Formula; Symmetry; Method; Ni 3d orbital occupancy per atom; Occupied Ni 3d band centre relative to E_F [eV]; Ga 4s orbital occupancy per atom; Occupied Ga 4s band centre relative to E_F [eV]; Ga 4p orbital occupancy per atom; Te 5s orbital occupancy per atom
Ni2GaTe3; #164; r²SCAN+rVV10; 8.9; -2.47; 1.7; -5.55; 1.7; 1.8